DFT results

crystal  symmetry  method  remark  mean AM spin splitting at the HSE06 level [eV]
AlVO3  R3c  a test of r2SCAN+U's magnetic order (no splitting calculated)  not an altermagnet  0.000